Calculated properties

Within rVV10, a sheet of NiSe2 (space group P-3m1) (2 layers) is found to have a work function φ of 5.21 eV. The (110) surface of Pd3CuGa2 (space group P4/mmm) (8.9 Å film) was studied in MACE-MPA-0 (machine-learned potential), where its γ_surf equals 0.87 J/m².